Calculated properties

At the r2SCAN with HSE06 band edges level, Eu on Ba's site in BaAl(BO3)F2 (P-62c) (remark: further charges may be stable) shows a transition level above valence band (+1/0) of 2.82 eV, a transition level below conduction band (+1/0) of 5.48 eV, a transition level above valence band (0/-2) of 8.01 eV and a transition level below conduction band (0/-2) of 0.29 eV.
According to r2SCAN+rVV10 with HSE06 band edges, the point defect Alᵢ in defect chalcopyrite CdAl₂Te₄ (remark: further charges may be stable) has a zero phonon line (hole capture at charge +2) of 1.40 eV, a relaxation energy (hole capture at charge +2) of 0.50 eV, a mean phonon energy (hole capture at charge +2) of 20 meV, a lower bound on the Huang Rhys factor (hole capture at charge +2) of 25.0, a classical barrier to nonradiative capture (hole capture at charge +2) of 0.41 eV and an emission peak if radiative (hole capture at charge +2) of 0.90 eV.
At the r2SCAN meta-GGA level, a randomly mixed alloy of Cu₂Hg₀.₂₅Mn₀.₇₅GeS₄ (Pmn2₁, #31) shows a volume of 19.2 Å³/atom.
According to HSE06 hybrid DFT, the point defect V_S in Cs₃AsS₄ (Pnma, #62) (4c site (0.21, 0.25, 0.75)) (remark: further charges may be stable; From another starting structure this defect rearranged the whole cell, so a lower form exists, its energies are upper limits, and its levels may be wrong) has a transition level above valence band (+2/+1) of 0.26 eV, a transition level below conduction band (+2/+1) of 3.21 eV, a transition level above valence band (+1/0) of 1.01 eV and a transition level below conduction band (+1/0) of 2.46 eV.
At the HSE06 hybrid DFT level, B on Ge's site in Al2GeSe (I-42d) shows a transition level above valence band (0/-1) of 0.05 eV and a transition level below conduction band (0/-1) of 1.76 eV.
According to r2SCAN with HSE06 band edges, the point defect Al_Sn in ordered Sn₀.₈₇₅Ge₀.₁₂₅O₂ (Immm, #71) (Wyckoff 2a (0, 0, 0), at the chemical potential limit that most favors the defect) (remark: further charges may be stable) has a formation energy with Fermi level at valence band top (charge +1) of 2.11 eV, a formation energy with Fermi level at valence band top (charge 0) of 1.90 eV and a formation energy with Fermi level at valence band top (charge -1) of 2.86 eV.
According to HSE06 hybrid DFT, the point defect V_Se in YBO₂Se (Cmc2₁, #36) (remark: further charges may be stable) has a transition level above valence band (+2/+1) of 1.70 eV, a transition level below conduction band (+2/+1) of 1.58 eV, a transition level above valence band (+1/0) of 2.54 eV and a transition level below conduction band (+1/0) of 0.74 eV.
At the HSE06 hybrid DFT level, an As_Si-Ge_Si pair in 4H-SiC (P6₃mc, #186) (remark: shallow levels aren't counted) shows an only stable charge of 1 e.